{"compound": "Mg2CdTe3 (magnesium cadmium telluride)", "space_group": "Cc", "method": "DFT-HSE06", "theoretical minimum vertical gap between the valence and conduction bands [eV]": 2.71, "theoretical energy gap including spin-orbit interaction [eV]": 2.42}
{"compound": "Li6O2(O2)", "space_group": "C2/m", "method": "DFT-r2SCAN", "theoretical minimum vertical gap between the valence and conduction bands [eV]": 3.59}
{"compound": "HfW4O12 (hafnium tungsten oxide)", "space_group": "P-1", "method": "DFT-HSE06", "theoretical minimum vertical gap between the valence and conduction bands [eV]": 0.69, "ρ [g/cc]": 8.85, "ΔE vs. competing phases [meV atom⁻¹]": 133}
{"compound": "Li2Pd(OH)6", "space_group": "P-3", "method": "DFT-HSE06", "theoretical minimum vertical gap between the valence and conduction bands [eV]": 3.92}
{"compound": "Fr5InTe4 (francium indium telluride)", "space_group": "I222", "method": "DFT-HSE06", "theoretical minimum vertical gap between the valence and conduction bands [eV]": 2.26}
{"compound": "MgSc2O4", "space_group": "Pnma", "method": "DFT-HSE06", "theoretical minimum vertical gap between the valence and conduction bands [eV]": 5.59}
{"compound": "Ba3P2F4", "space_group": "P4/mmm", "method": "DFT-HSE06", "theoretical minimum vertical gap between the valence and conduction bands [eV]": 0.55, "theoretical energy gap including spin-orbit interaction [eV]": 0.53}
{"compound": "BiMnRhSe4", "space_group": "Pnma", "method": "r2SCAN+rVV10", "theoretical minimum vertical gap between the valence and conduction bands [eV]": 0.80}
{"compound": "Ge2RuO6", "space_group": "P-31m", "method": "DFT-HSE06", "theoretical minimum vertical gap between the valence and conduction bands [eV]": 1.55}
{"compound": "Li2SiO3", "space_group": "Cmc2_1", "method": "DFT-HSE06", "theoretical minimum vertical gap between the valence and conduction bands [eV]": 7.51}
{"compound": "CaMnIrO6 (calcium manganese iridium oxide)", "space_group": "P-31c", "method": "DFT-HSE06", "theoretical minimum vertical gap between the valence and conduction bands [eV]": 2.09}
{"compound": "Cu2MoO6", "space_group": "Pbcn", "method": "DFT-r2SCAN", "theoretical minimum vertical gap between the valence and conduction bands [eV]": 0.47}
{"compound": "ordered ZnTe0.5S0.5", "space_group": "Cm", "method": "DFT-HSE06", "theoretical minimum vertical gap between the valence and conduction bands [eV]": 2.11}
{"compound": "Ge2S3F2", "space_group": "C222_1", "method": "r2SCAN+rVV10", "theoretical minimum vertical gap between the valence and conduction bands [eV]": 2.83}
{"compound": "Sr4Ga6O9Cl8", "space_group": "R-3", "method": "r2SCANh", "theoretical minimum vertical gap between the valence and conduction bands [eV]": 4.24, "theoretical energy gap including spin-orbit interaction [eV]": 3.96, "ρ [g/cc]": 4.13, "ΔE vs. competing phases [meV atom⁻¹]": 51}
{"compound": "CaNiGe2O6", "space_group": "C2/c", "method": "DFT-HSE06", "theoretical minimum vertical gap between the valence and conduction bands [eV]": 4.32}
{"compound": "TaSiN3", "space_group": "C2/c", "method": "DFT-r2SCAN", "theoretical minimum vertical gap between the valence and conduction bands [eV]": 1.87}
{"compound": "Hf(CO3)2", "space_group": "Pa-3", "method": "r2SCAN+rVV10", "theoretical minimum vertical gap between the valence and conduction bands [eV]": 4.64}
{"compound": "Ag5AlS4", "space_group": "P21", "method": "r2SCAN+rVV10", "theoretical minimum vertical gap between the valence and conduction bands [eV]": 1.72}
{"compound": "RhNbO4 (rhodium niobium oxide)", "space_group": "P2_12_12", "method": "DFT-HSE06", "theoretical minimum vertical gap between the valence and conduction bands [eV]": 2.69, "theoretical energy gap including spin-orbit interaction [eV]": 2.57}
{"compound": "AlV2O4 (aluminum vanadium oxide)", "space_group": "I4_1/amd", "method": "r2SCAN+U", "theoretical minimum vertical gap between the valence and conduction bands [eV]": 0.42}
{"compound": "InV2O4 (indium vanadium oxide)", "space_group": "I4_1/amd", "method": "r2SCAN+U", "theoretical minimum vertical gap between the valence and conduction bands [eV]": 0.34}
{"compound": "CrSiTeO7", "space_group": "P-1", "method": "r2SCAN+rVV10", "theoretical minimum vertical gap between the valence and conduction bands [eV]": 0.74}
{"compound": "(NO2)Zr2(PO4)F6", "space_group": "I4_1md", "method": "HSEsol", "theoretical minimum vertical gap between the valence and conduction bands [eV]": 4.38, "theoretical energy gap including spin-orbit interaction [eV]": 4.36, "ρ [g/cc]": 2.14, "ΔE vs. competing phases [meV atom⁻¹]": 84}
{"compound": "HfGeF8", "space_group": "Pmma", "method": "r2SCAN+rVV10", "theoretical minimum vertical gap between the valence and conduction bands [eV]": 6.16}
{"compound": "cubic Sr2Si", "space_group": "Fm-3m", "method": "DFT-HSE06", "theoretical minimum vertical gap between the valence and conduction bands [eV]": 0.77, "theoretical energy gap including spin-orbit interaction [eV]": 0.74}
{"compound": "CaHg2O3 (calcium mercury oxide)", "space_group": "C2", "method": "DFT-r2SCAN", "theoretical minimum vertical gap between the valence and conduction bands [eV]": 1.87}
{"compound": "ordered Ba0.5Ca0.5ReO3", "space_group": "Pmc2_1", "method": "DFT-HSE06", "theoretical minimum vertical gap between the valence and conduction bands [eV]": 2.72, "ρ [g/cc]": 8.56, "ΔE vs. competing phases [meV atom⁻¹]": 60}
{"compound": "ordered IrAs0.5P1.5", "space_group": "P2_1", "method": "DFT-HSE06", "theoretical minimum vertical gap between the valence and conduction bands [eV]": 2.07, "theoretical energy gap including spin-orbit interaction [eV]": 1.25}
{"compound": "MnFeV2O6 (manganese iron vanadium oxide)", "space_group": "P1", "method": "r2SCAN+U", "theoretical minimum vertical gap between the valence and conduction bands [eV]": 1.30}
{"compound": "BiAl3Te3 (bismuth aluminum telluride)", "space_group": "C222_1", "method": "DFT-HSE06", "theoretical minimum vertical gap between the valence and conduction bands [eV]": 1.81}
{"compound": "Mg3WP4 (magnesium tungsten phosphide)", "space_group": "P-1", "method": "r2SCAN+rVV10", "theoretical minimum vertical gap between the valence and conduction bands [eV]": 0.74}